First-principles data

Compound; System; Functional; Remark; ΔE_seg(Ge) relative to the middle of the film, < 0 if favorable [eV per Ge]
free-standing (001) slab of monoclinic (P21/c) Hf0.5Zr0.5O2 with 6 cation layers; Hf and Zr in alternate planes, 2×1 cell, bare, doped with 1 Ge for Hf per 53 Å² cell, dopants in the second cation layer at the face with the lower vacuum level before doping; one-shot HSE06 on r2SCAN+rVV10 orbitals and geometries; the same calculation in r2SCAN+rVV10 missed its lab check; -0.114